Crystal, Symmetry, Method, Reflectance at 450 nm [%], Reflectance at 550 nm [%], Reflectance at 633 nm [%], Reflectance at 650 nm [%]
K₃Pd₃P₂ (potassium palladium phosphide), "R3̄m, rhombohedral", r²SCAN, 15, 32, 33, 35
Ca-Zn-In compound CaZn₉In₂, "R3̄m, rhombohedral", r²SCAN, 81, 79, 77, 77